Simulation summary

film of orthorhombic Ag3Sn(001) on orthorhombic GeSe(100)
functional: r2SCAN+rVV10 with HSE06 band edges
remark: this method failed a lab check: a barrier's change between two metals on one substrate
electron Schottky barrier: 0.62 eV
hole Schottky barrier: 0.71 eV

Ag3Sn on Ge(111)
functional: r2SCAN with HSE06 band edges
remark: this method failed its lab check
electron Schottky barrier: 0.66 eV
hole Schottky barrier: -0.01 eV

Pnma Pt2Ge3(100) on P42/mnm NiF2(110)
functional: r2SCAN+rVV10 with HSE06 band edges
remark: this method failed a lab check: a barrier's change between two metals on one substrate
electron Schottky barrier: 2.69 eV
hole Schottky barrier: 3.30 eV

Pd3B on GaSb(001)
functional: r2SCAN with HSE06 band edges
remark: this method failed its lab check
electron Schottky barrier: 0.57 eV
hole Schottky barrier: -0.03 eV

PdIn deposited on β-Ga2O3(001)
functional: r2SCAN with HSE06 band edges
remark: this method failed its lab check
electron Schottky barrier: 0.90 eV
hole Schottky barrier: 3.29 eV

ZrNi2Si2 deposited on α-Ga2O3(0001)
functional: r2SCAN with HSE06 band edges
remark: this method failed its lab check
electron Schottky barrier: 0.29 eV
hole Schottky barrier: 4.34 eV

amorphous Si0.7Ti0.3O2 on an InP substrate
functional: r2SCAN with hybrid band edges
remark: a learned potential made the glass; this method failed its lab check
barrier height for electrons going from InP to Si0.7Ti0.3O2: 2.582 eV
barrier height for holes going from InP to Si0.7Ti0.3O2: 3.30 eV

amorphous B2Ti2O7 on AlGaAs2
functional: r2SCAN with hybrid band edges
remark: a learned potential made the glass; this method failed its lab check
barrier height for electrons going from AlGaAs2 to B2Ti2O7: 0.359 eV
barrier height for holes going from AlGaAs2 to B2Ti2O7: 4.077 eV